First-principles data

* c-boron nitride, complex of a C atom occupying a N lattice site and a C atom occupying a N lattice site (C_N–C_N), charge +1, spin 1/2, about C2v symmetry, nucleus: N with 4 B at 1.54 to 1.57 Å, 2.43 Å from the atom with the most spin, mean of 2 alike: DD-PBE0 on HSE06 geometries isotropic ¹⁴N hyperfine coupling a 10.6 MHz, axial ¹⁴N hyperfine coupling b (A∥ = a + 2b) 4.51 MHz, quadrupole coupling eQVzz/h of ¹⁴N 0.27 MHz, net spin on the atom (in its Voronoi cell) 0.076 electrons
* β-trisilicon tetranitride [P63/m], Cd atom occupying a Si lattice site (Cd_Si), charge -1, spin 1/2, about Cs symmetry, nucleus: N with 3 Si at 1.72 to 1.74 Å, 2.73 Å from the atom with the most spin, mean of 2 alike: DFT-HSE06 isotropic ¹⁴N hyperfine coupling a 1.57 MHz, axial ¹⁴N hyperfine coupling b (A∥ = a + 2b) 1.54 MHz, quadrupole coupling eQVzz/h of ¹⁴N -2.31 MHz, field-gradient asymmetry η 0.13, net spin on the atom (in its Voronoi cell) 0.023 electrons, net s spin on the atom (in its PAW sphere) 0.001 electrons
* wurtzite aluminium nitride [P63mc], complex of a Ge atom occupying an Al lattice site and H in an interstitial position (Ge_Al–H_i), charge +1, spin 1/2, about Cs symmetry, nucleus: N with 4 Al at 1.89 to 1.93 Å and 1 H at 2.10 Å, 2.1 Å from the atom with the most spin: DD-PBE0 on HSE06 geometries (remark: this charge is never the stable one) isotropic ¹⁴N hyperfine coupling a 13.5 MHz, axial ¹⁴N hyperfine coupling b (A∥ = a + 2b) 3.78 MHz, quadrupole coupling eQVzz/h of ¹⁴N 0.24 MHz, net spin on the atom (in its Voronoi cell) 0.068 electrons
* hexagonal gallium mononitride, Be atom occupying a Ga lattice site (Be_Ga), charge 0, spin 1/2, about C3v symmetry, nucleus: N with 3 Ga at 1.94 Å, with the most spin: r²SCAN on HSE06 geometries (remark: in a test radical the isotropic part was over 25% off the all-electron value) isotropic ¹⁴N hyperfine coupling a 51.5 MHz, axial ¹⁴N hyperfine coupling b (A∥ = a + 2b) 34.4 MHz
* monoclinic zirconium(IV) oxide, complex of a Ga atom occupying a Zr lattice site and a N atom occupying an O lattice site (Ga_Zr–N_O), charge +1, spin 1/2, on the O site with 3 Zr at a mean 2.09 Å, about C1 symmetry, nucleus: N with 1 O at 1.38 Å, 1 Ga at 1.93 Å and 2 Zr at 2.23 to 2.95 Å, part of the defect and with the most spin: PBEsol on HSE06 geometries (remark: this charge is never the stable one) isotropic ¹⁴N hyperfine coupling a 22.3 MHz, axial ¹⁴N hyperfine coupling b (A∥ = a + 2b) 36.8 MHz, quadrupole coupling eQVzz/h of ¹⁴N -5.06 MHz, net spin on the atom (in its Voronoi cell) 0.713 electrons
* Si2N2O [Cmc21], F on O's site next to O on N's site, charge +1, spin 1/2, about C1 symmetry, nucleus: N with 3 Si at 1.71 to 1.75 Å, 1.71 Å from the atom with the most spin: DD-PBE0 on HSE06 geometries (remark: this charge is never the stable one) isotropic ¹⁴N hyperfine coupling a 20.9 MHz, axial ¹⁴N hyperfine coupling b (A∥ = a + 2b) 2.82 MHz, quadrupole coupling eQVzz/h of ¹⁴N -2.17 MHz, net spin on the atom (in its Voronoi cell) 0.053 electrons